## indium(III) sulfide in P2<sub>1</sub>/m, #11, (100) facet, 12.4 Å film
DFT-PBEsol results
mean distance to the nearest neighbour: 2.474 Å
distance between the film's outermost nuclei: 12.67 Å
shortest distance between two atoms: 2.390 Å

## AlCa<sub>6</sub>Ga, slab model of the (100) surface, about 13 Å thick ({110} on the underlying tetragonal axes), with Zn for the outermost Al
DFT-PBEsol results
mean distance to the nearest neighbour: 3.257 Å
height between the outermost atoms: 10.61 Å
distance from a replaced site to the nearest atom of the rest of the film: 3.028 Å

## Ge<sub>3</sub>Nb<sub>4</sub>Ti in I4/mcm, #140, (101) facet, 9.0 Å film
DFT-r2SCAN results
mean distance to the nearest neighbour: 2.628 Å
distance between the film's outermost nuclei: 7.449 Å
shortest distance between two atoms: 2.566 Å

## MnNiSTe in R3m, #160, atomically thin sheet, 1 layer
r2SCAN+rVV10 results
remark: doubtful
mean distance to the nearest neighbour: 2.327 Å
height between the outermost atoms: 3.259 Å
lattice constant a: 3.882 Å